{"formula": "perovskite Ti3AlN(111) on fcc Au(111)", "xc": "r2SCAN+rVV10", "work of separation [J/m²]": 4.12, "shortest distance across [Å]": 2.69, "contact potential [eV]": -0.530}
{"formula": "cubic CdTe(110) on hexagonal BN(0001)", "xc": "r2SCAN+rVV10", "work of separation [J/m²]": 0.204, "shortest distance across [Å]": 3.52, "interface dipole [eV]": 0.186}
{"formula": "Fm-3m TaN(100) on I-42m Zr3GeO8(001)", "xc": "r2SCAN+rVV10", "remark": "this method failed a lab check: work of separation", "work of separation [J/m²]": 2.33}
{"formula": "tetragonal Sr2ZnN2(001) on kesterite Cu2ZnSnS4(001), fit 2", "xc": "r2SCAN+rVV10", "work of separation [J/m²]": 1.38, "shortest distance across [Å]": 1.88}
{"formula": "stannite Cu2CdSnTe4(001) on zinc-blende ZnTe(110), fit 2", "xc": "r2SCAN+rVV10", "work of separation [J/m²]": 0.242, "shortest distance across [Å]": 2.71, "interface dipole [eV]": 0.553}
{"formula": "rhombohedral Bi2Se3(0001) on trigonal SrZn2As2(0001)", "xc": "r2SCAN+rVV10", "work of separation [J/m²]": 0.536, "shortest distance across [Å]": 2.62, "interface dipole [eV]": 0.0727}
{"formula": "cubic CoGa(110) on L12 Ni3Si(110)", "xc": "r2SCAN+rVV10", "work of separation [J/m²]": 3.81, "shortest distance across [Å]": 2.31, "contact potential [eV]": 0.533}
{"formula": "tetragonal WSi2(110) on monoclinic LaNbO4(010)", "xc": "r2SCAN+rVV10", "remark": "this method failed a lab check: work of separation", "work of separation [J/m²]": 1.13}
{"formula": "cubic TbHg(110) on rhombohedral GaF3(01-12)", "xc": "r2SCAN+rVV10", "remark": "this method failed a lab check: work of separation", "work of separation [J/m²]": 2.30}
{"formula": "cubic ZrC(100) on monoclinic HfSe3(001)", "xc": "r2SCAN+rVV10", "remark": "this method failed a lab check: work of separation", "work of separation [J/m²]": 0.664}
{"formula": "F-43m ZnSe(110) on P63/mmc MoSe2(0001)", "xc": "r2SCAN+rVV10", "work of separation [J/m²]": 0.242, "shortest distance across [Å]": 3.54, "interface dipole [eV]": 0.0153}
{"formula": "P4/mmm FePt(100) on P63/mmc CuAlO2(10-10)", "xc": "r2SCAN+rVV10", "remark": "this method failed a lab check: work of separation", "work of separation [J/m²]": 1.14}
{"formula": "cubic SrTl(110) on cubic SrHg(110)", "xc": "r2SCAN+rVV10", "work of separation [J/m²]": 1.39, "shortest distance across [Å]": 3.44, "contact potential [eV]": 0.232}
{"formula": "SnSe(100) [Pnma] on perovskite LaLuO3(111)", "xc": "r2SCAN+rVV10", "work of separation [J/m²]": 0.827, "shortest distance across [Å]": 2.12, "interface dipole [eV]": 1.79}
{"formula": "cubic ZnGa2O4(100) on rhombohedral NaInSe2(10-14)", "xc": "r2SCAN+rVV10", "work of separation [J/m²]": 1.08, "shortest distance across [Å]": 2.13, "interface dipole [eV]": 2.15}
{"formula": "cubic Cs2SnCl6(100) on kesterite Cu2ZnSnS4(001)", "xc": "r2SCAN+rVV10", "work of separation [J/m²]": 0.359, "shortest distance across [Å]": 2.36}
{"formula": "hexagonal MoC(10-10) on NaCl-type TbTe(100)", "xc": "r2SCAN+rVV10", "work of separation [J/m²]": 2.50, "shortest distance across [Å]": 2.34, "contact potential [eV]": 1.96}
{"formula": "Pm-3m SrZrO3(100) on R3m Sb2TeSe2(0001)", "xc": "r2SCAN+rVV10", "work of separation [J/m²]": 0.399, "shortest distance across [Å]": 3.22}
{"formula": "antifluorite Rh2P(110) on orthorhombic LaOS(201)", "xc": "r2SCAN+rVV10", "remark": "this method failed a lab check: work of separation", "work of separation [J/m²]": 1.22}
{"formula": "hexagonal Si3N4(11-20) on tetragonal GeO2(100)", "xc": "r2SCAN+rVV10", "work of separation [J/m²]": 1.86, "shortest distance across [Å]": 1.61, "interface dipole [eV]": 0.729}
{"formula": "monoclinic HfSe3(001) on tetragonal SnO2(100)", "xc": "r2SCAN+rVV10", "work of separation [J/m²]": 0.264, "shortest distance across [Å]": 3.13, "interface dipole [eV]": -0.512}
{"formula": "Fm-3m InTe(110) on C2/m CuAl(11-2)", "xc": "r2SCAN+rVV10", "work of separation [J/m²]": 1.32, "shortest distance across [Å]": 2.50, "contact potential [eV]": -0.185}
{"formula": "I4/mmm In(001) on Cmcm CrB(111), fit 4", "xc": "r2SCAN+rVV10", "work of separation [J/m²]": 2.00, "shortest distance across [Å]": 2.43, "contact potential [eV]": -1.01}
{"formula": "I41/amd Sn(110) on P63/mmc Nb2GaC(0001)", "xc": "r2SCAN+rVV10", "work of separation [J/m²]": 3.23, "shortest distance across [Å]": 2.87, "contact potential [eV]": -0.256}
{"formula": "Cd(0001) on a rock salt-type KBr(001) substrate", "xc": "r2SCAN+rVV10", "remark": "this method failed a lab check: a work of adhesion's change between two substrates", "work of separation [J/m²]": 0.290, "work of adhesion (at most twice the metal's surface energy) [J/m²]": 0.288, "contact angle [degrees]": 112}
{"formula": "fcc Pd(110) on monoclinic In2Ge2O7(110)", "xc": "r2SCAN+rVV10", "remark": "this method failed a lab check: work of separation", "work of separation [J/m²]": 1.59}
{"formula": "marcasite-type CuSe2(101) on tetragonal CdZnTe2(001) [zincblende (100)]", "xc": "r2SCAN+rVV10", "remark": "this method failed a lab check: work of separation", "work of separation [J/m²]": 0.479}
{"formula": "P63/mmc Mo2GaC(0001) on Cm B4C(010)", "xc": "r2SCAN+rVV10", "remark": "this method failed a lab check: work of separation", "work of separation [J/m²]": 4.44}
{"formula": "Ag(111) on an In2O3(01−12) (corundum type) substrate", "xc": "r2SCAN+rVV10", "remark": "this method failed a lab check: a work of adhesion's change between two substrates", "work of separation [J/m²]": 1.29, "work of adhesion (at most twice the metal's surface energy) [J/m²]": 1.29, "contact angle [degrees]": 87.7}
{"formula": "delafossite PtCoO2(01-12) on B2 HoMg(110)", "xc": "r2SCAN+rVV10", "work of separation [J/m²]": 3.78, "shortest distance across [Å]": 1.92, "contact potential [eV]": 1.24}
{"formula": "orthorhombic YF3(101) on rhombohedral YOF(0001)", "xc": "r2SCAN+rVV10", "work of separation [J/m²]": 0.823, "shortest distance across [Å]": 2.26, "interface dipole [eV]": 0.521}
{"formula": "rhombohedral RbTbSe2(0001) on trigonal ZrS2(0001)", "xc": "r2SCAN+rVV10", "work of separation [J/m²]": 0.397, "shortest distance across [Å]": 3.23, "interface dipole [eV]": -3.54}